DFT results

At the LAK with a full core hole on r2SCAN geometries level, an O atom (neighbours Zn at 2.02 Å (which has 4 O), Ga at 2.07 Å (5 O), Zn at 2.10 Å (4 O), In at 2.21 Å (5 O); 3.83 Å from the defect) at an O vacancy (charge +2; the missing O was bonded to 4 Zn; nearest metals Zn at 2.0 Å, Zn at 2.1 Å, Zn at 2.1 Å, Zn at 2.3 Å and Ga at 3.3 Å) in a-In–Ga–Zn–O with cation ratio In:Ga:Zn = 5:1:6 (remark: such values missed their lab check; a learned potential made the glass) shows an O K-edge onset energy relative to that of the same atom in the defect-free cell of -0.79 eV and an O K-edge absorption centroid shift relative to the same atom without the defect of 0.37 eV. At the LAK with a full core hole on r2SCAN geometries level, an O atom (neighbours Ga at 1.87 Å (which has 5 O), In at 1.99 Å (5 O), In at 2.17 Å (6 O); 2.56 Å from the defect) at an O vacancy (charge +2; the missing O was bonded to 2 In and 2 Ga; nearest metals In at 2.2 Å, Ga at 2.3 Å, Ga at 2.4 Å, In at 2.7 Å and Ga at 3.3 Å) in amorphous InGaZnO4 (remark: such values missed their lab check; a learned potential made the glass) shows an O K-edge onset energy relative to that of the same atom in the defect-free cell of -0.92 eV and an O K-edge absorption centroid shift relative to the same atom without the defect of -0.11 eV. According to r2SCAN with a full core hole, an O atom (of a hydroxyl; neighbours Zn at 1.96 Å (which has 4 O), Zn at 2.04 Å (4 O), Zn at 2.12 Å (4 O); H at 0.979 Å; 0.98 Å from the defect) at interstitial H (charge +1; as a hydroxyl; nearest metals Zn at 2.4 Å, Zn at 2.4 Å, Zn at 2.6 Å, Ga at 2.7 Å and Zn at 2.7 Å) in amorphous Ga-Zn oxide (Ga:Zn = 1:1) (remark: such values missed their lab check; a learned potential made the glass; includes a lasting rearrangement of the glass) has an O K-edge onset energy relative to that of the same atom in the defect-free cell of 1.69 eV and an O K-edge absorption centroid shift relative to the same atom without the defect of 1.19 eV. At the r2SCAN with a full core hole level, a hydroxyl's O at interstitial H (charge +1) in amorphous In-Zn mixed oxide with a molar In-to-Zn ratio of 2:1 (remark: such values missed their lab check; a learned potential made the glass; some sites aren't minima in HSE06; some sites include a lasting rearrangement of the glass) shows an O K-edge NEXAFS onset shift from the defect-free reference at the same atom, averaged over 10 sites with 3 In nearest neighbors of 1.97 eV, an E_onset(defect) − E_onset(defect-free) for the O K edge of the same atom, averaged over the 3 sites bound to 1 In and 1 Zn of 1.59 eV, an E_onset(defect) − E_onset(defect-free) for the O K edge of the same atom, averaged over the 4 sites bound to 1 In and 2 Zn of 1.76 eV, a ⟨ΔE_centroid⟩ (O K-edge XAS, same atom with defect minus without, mean over 32 sites) of 1.02 eV, a change in centroid energy of an atom's O K-edge absorption on introducing the defect, lowest of 32 sites of 0.69 eV and a shift of the intensity-weighted mean energy of the oxygen K-edge absorption from the same atom's defect-free value, maximum over 32 sites of 1.60 eV. According to LAK with a full core hole on r2SCAN geometries, an O atom (of a hydroxyl; neighbours Zn at 2.04 Å (which has 4 O), Zn at 2.07 Å (4 O), In at 2.31 Å (6 O); H at 1.005 Å; 1.01 Å from the defect) at interstitial H (charge +1; as a hydroxyl; nearest metals Zn at 2.2 Å, Zn at 2.5 Å, In at 2.7 Å, In at 2.8 Å and Zn at 2.8 Å) in amorphous In-Zn mixed oxide with a molar In-to-Zn ratio of 1:3 (remark: such values missed their lab check; a learned potential made the glass) has an O K-edge onset energy relative to that of the same atom in the defect-free cell of 1.74 eV and an O K-edge absorption centroid shift relative to the same atom without the defect of 0.88 eV. According to LAK with a full core hole on r2SCAN geometries, an O atom (of a hydroxyl; neighbours Zn at 2.08 Å (which has 5 O), In at 2.23 Å (6 O), In at 2.28 Å (7 O); H at 0.973 Å; 0.97 Å from the defect) at interstitial H (charge +1; as a hydroxyl; nearest metals Zn at 2.5 Å, In at 2.7 Å, Zn at 2.7 Å, In at 2.8 Å and Ga at 3.1 Å) in a-In–Ga–Zn–O with cation ratio In:Ga:Zn = 2:3:1 (remark: such values missed their lab check; a learned potential made the glass; includes a lasting rearrangement of the glass) has an O K-edge onset energy relative to that of the same atom in the defect-free cell of 1.93 eV and an O K-edge absorption centroid shift relative to the same atom without the defect of 0.83 eV. According to r2SCAN with half a core hole, an O atom (neighbours Ga at 2.02 Å (which has 5 O), In at 2.07 Å (5 O), In at 2.11 Å (5 O), Ga at 2.20 Å (5 O); 2.73 Å from the defect) at an O vacancy (charge 0; the missing O was bonded to 2 In and 2 Ga; nearest metals Ga at 1.5 Å, In at 1.9 Å, In at 2.3 Å, Ga at 2.5 Å and Ga at 3.4 Å) in amorphous In-Ga oxide (In:Ga = 1:2) (remark: such values missed their lab check; a learned potential made the glass) has an O K-edge onset energy relative to that of the same atom in the defect-free cell of -0.23 eV and an O K-edge absorption centroid shift relative to the same atom without the defect of -0.20 eV. According to r2SCAN with a full core hole, an O atom (neighbours Ga at 1.91 Å (which has 3 O), Ga at 1.98 Å (5 O), Zn at 2.03 Å (4 O), In at 2.29 Å (6 O); 2.97 Å from the defect) at an O vacancy (charge 0; the missing O was bonded to 1 In, 1 Ga and 1 Zn; nearest metals Ga at 1.6 Å, In at 1.6 Å, Zn at 2.0 Å, In at 3.3 Å and Zn at 3.4 Å) in a-In–Ga–Zn–O with cation ratio In:Ga:Zn = 2:1:2 (remark: such values missed their lab check; a learned potential made the glass) has an O K-edge onset energy relative to that of the same atom in the defect-free cell of -0.79 eV and an O K-edge absorption centroid shift relative to the same atom without the defect of 0.07 eV. According to r2SCAN with half a core hole, an O atom (neighbours Ga at 1.86 Å (which has 4 O), Ga at 1.89 Å (4 O), Ga at 1.95 Å (3 O); 3.18 Å from the defect) at an O vacancy (charge 0; the missing O was bonded to 2 Ga and 1 Zn; nearest metals Zn at 1.6 Å, Ga at 1.7 Å, Ga at 2.4 Å, Ga at 3.1 Å and Ga at 3.2 Å) in amorphous Ga-Zn mixed oxide with a molar Ga-to-Zn ratio of 2:1 (remark: such values missed their lab check; a learned potential made the glass) has an O K-edge onset energy relative to that of the same atom in the defect-free cell of -0.60 eV and an O K-edge absorption centroid shift relative to the same atom without the defect of 0.05 eV. At the r2SCAN with half a core hole level, an O atom (neighbours Ga at 1.78 Å (which has 4 O), Zn at 1.95 Å (5 O), Zn at 1.97 Å (4 O); 3.54 Å from the defect) at an O vacancy (charge 0; the missing O was bonded to 3 Ga and 1 Zn; nearest metals Ga at 1.6 Å, Ga at 1.8 Å, Ga at 2.1 Å, Zn at 2.7 Å and Ga at 3.5 Å) in amorphous Ga-Zn mixed oxide with a molar Ga-to-Zn ratio of 5:1 (remark: such values missed their lab check; a learned potential made the glass) shows an O K-edge onset energy relative to that of the same atom in the defect-free cell of -0.08 eV and an O K-edge absorption centroid shift relative to the same atom without the defect of 0.03 eV. At the r2SCAN with a full core hole level, an O atom (of a hydroxyl; neighbours Zn at 1.99 Å (which has 4 O), Zn at 2.04 Å (4 O), Zn at 2.10 Å (5 O); H at 0.966 Å; 0.97 Å from the defect) at interstitial H (charge +1; as a hydroxyl; nearest metals Zn at 2.3 Å, Zn at 2.4 Å, Zn at 2.4 Å, Zn at 2.5 Å and Zn at 2.9 Å) in amorphous In-Zn mixed oxide with a molar In-to-Zn ratio of 1:5 (remark: such values missed their lab check; a learned potential made the glass; includes a lasting rearrangement of the glass) shows an O K-edge onset energy relative to that of the same atom in the defect-free cell of 1.54 eV and an O K-edge absorption centroid shift relative to the same atom without the defect of 1.04 eV. At the LAK with a full core hole on r2SCAN geometries level, an O atom (neighbours Ga at 1.82 Å (which has 4 O), Ga at 1.89 Å (4 O), Ga at 1.91 Å (4 O); 2.5 Å from the defect) at an O vacancy (charge +2; the missing O was bonded to 2 Ga and 2 Zn; nearest metals Zn at 2.1 Å, Ga at 2.2 Å, Ga at 2.5 Å, Zn at 2.6 Å and Zn at 3.1 Å) in amorphous Ga-Zn mixed oxide with a molar Ga-to-Zn ratio of 1:2 (remark: such values missed their lab check; a learned potential made the glass; includes a lasting rearrangement of the glass) shows an O K-edge onset energy relative to that of the same atom in the defect-free cell of 0.14 eV and an O K-edge absorption centroid shift relative to the same atom without the defect of -0.07 eV.